* Ru (P63/mmc), Cu migration by the vacancy mechanism, on Ru's site, paired with a vacancy of Ru: optB86b-vdW on r2SCAN geometries (remark: not checked against measurements) migration barrier (in all three dimensions) 2.06 eV, top of the highest hop in which the guest moves (above the lowest guest-vacancy pair) 1.25 eV, solute-vacancy binding energy (positive if they attract) 0.23 eV
* amorphous Al2O3 surface with an OH density of 7.2 nm⁻², MoO2Cl2 adsorbed on a full inhibitor layer of butylamine (bound by BuNH2 + OH* → C4H10N* + H2O; 3.6 per nm²), less one molecule per cell,, 1.11 nm² cell, gas at 10 Pa: transition-state theory on optB88-vdW//r2SCAN+rVV10 (remark: not checked against measurements; one patch of a glass that a learned potential made; the slab has a lower form; with estimated vibrations) log10 of the equilibrium fractional coverage by the intact molecule, ignoring reactions (400 °C) -4.5
* amorphous SiO2 with one added Ge atom, charge +3, Fermi level at mid-gap, mean over cells' lowest sites: DD-PBE0 on r2SCAN geometries (remark: not checked against measurements; a learned potential made the glass; charge or spin leaves the guest in some cells; this method may prefer other sites) solution energy (against a free Ge atom) 3.57 eV
* reaction SiH2I2* → SiHI2* + H* on Si-terminated CoSi2(111) precovered with 4.0 (Cp) per nm², 1.49 nm² cell: RPBE//rev-vdW-DF2 (remark: not checked against measurements; the layer rearranges into a higher form than its reference, and a lower one may exist) reaction energy (each species adsorbed separately) 1.42 eV
* WOF_ads on tungsten (110): detailed balance with unit sticking on RPBE//rev-vdW-DF2 (remark: the same calculation in rev-vdW-DF2 missed its lab check on binding energies) log10 of the desorption rate constant in s⁻¹ (200 °C) -37.5, log10 of the desorption rate constant in s⁻¹ (300 °C) -27.8, log10 of the desorption rate constant in s⁻¹ (400 °C) -21.0
* amorphous InGaZnO4 cooled from the melt at 3 K/ps, Ga atom (bonded to 5 O; to 6 O without the defect; 2.06 Å from the defect) at an O vacancy (charge 0; the missing O was bonded to 2 In, 1 Ga and 1 Zn; nearest metals Zn at 1.5 Å, In at 1.9 Å, Ga at 2.1 Å, In at 3.0 Å and Ga at 3.6 Å): r2SCAN (remark: such values missed their lab check; a learned potential made the glass; includes a lasting rearrangement of the glass; the sign means little, as η is near 1) quadrupole coupling C_Q of ⁷¹Ga -16.8 MHz, field-gradient asymmetry η 0.90
* amorphous oxide of In and Zn in the atomic ratio 1:3, O atom (bonded to 2 In and 2 Zn; 2.91 Å from the defect) at an O vacancy holding one H (charge +1; as H on metal; the missing O was bonded to 2 In and 2 Zn; nearest metals Zn at 1.8 Å, Zn at 2.3 Å, In at 2.5 Å, In at 2.6 Å and Zn at 2.8 Å): r2SCAN (remark: such values missed their lab check; a learned potential made the glass) quadrupole coupling C_Q of ¹⁷O -3.60 MHz, field-gradient asymmetry η 0.82
* regular O atom near the interface of amorphous Al2O3 on β-Ga2O3(-201), 2.6 Å into the amorphous Al2O3 from interface 2, total charge +1, reaction: O-H → H on another O, sought towards the channel's middle: HISS + transition-state theory with a kT/h prefactor (remark: one path at one site in one model; not checked against measurements) log10 of the zero-point-corrected forward rate per second (at 125 °C) 10.8, log10 of the zero-point-corrected forward rate per second (at 400 °C) 11.9